{"formula": "monoclinic HfO2", "sg": "P21/c", "case": "vacancy of O, on the O site with 3 Hf neighbours at a mean 2.08 Å, net spin 1 μB at charge +1 and 0 μB at charge 0, in a metastable form at charge 0", "xc": "hybrid DFT (HSE06)", "remark": "the host also self-traps holes; such values missed their lab check", "PL band width W(0 K) for hole capture by the 0 state [eV]": 0.48}
{"formula": "4H-SiC", "case": "H_i–N_i pair, spin-polarized, total moment 1 μB at charge state +1 and 0 μB at charge state 0", "xc": "hybrid DFT (HSE06)", "remark": "such values missed their lab check", "free-to-bound emission linewidth at 0 K (electron capture in charge state +1) [eV]": 0.50}
{"formula": "beta-Si3N4", "case": "Re_Si defect, spin-polarized, total moment 1 μB at charge state 0 and 0 μB at charge state -1", "xc": "hybrid DFT (HSE06)", "remark": "such values missed their lab check", "free-to-bound emission linewidth at 0 K (electron capture in charge state 0) [eV]": 0.49, "PL band width W(0 K) for hole capture by the -1 state [eV]": 0.49}
{"formula": "GaN", "case": "V_Ga–V_N pair, spin-polarized, total moment 2 μB at charge state +2 and 1 μB at charge state +1", "xc": "DD-r2SCAN", "remark": "such values missed their lab check", "free-to-bound emission linewidth at 0 K (electron capture in charge state +2) [eV]": 0.39, "PL band width W(0 K) for hole capture by the +1 state [eV]": 0.34}
{"formula": "InGaZnO4", "sg": "P2/m, monoclinic", "case": "Rh_Ga defect, ordered-cation model, N↑ − N↓ equivalent to 0 μB at q = +2 and 1 μB at q = +1", "xc": "HISS", "remark": "such values missed their lab check", "free-to-bound emission linewidth at 0 K (electron capture in charge state +2) [eV]": 0.58}
{"formula": "diamond cubic Si", "sg": "Fd-3m", "case": "Mg on Si's site, net spin 1 μB at charge -1 and 0 μB at charge -2", "xc": "hybrid DFT (HSE06)", "remark": "such values missed their lab check", "free-to-bound emission linewidth at 0 K (electron capture in charge state -1) [eV]": 0.15, "PL band width W(0 K) for hole capture by the -2 state [eV]": 0.14}
{"formula": "zinc-blende SiGe", "sg": "F-43m", "case": "Cd on Si's site, an ordered alloy, net spin 1 μB at charge -1 and 0 μB at charge -2", "xc": "HISS", "remark": "such values missed their lab check", "free-to-bound emission linewidth at 0 K (electron capture in charge state -1) [eV]": 0.15, "PL band width W(0 K) for hole capture by the -2 state [eV]": 0.12}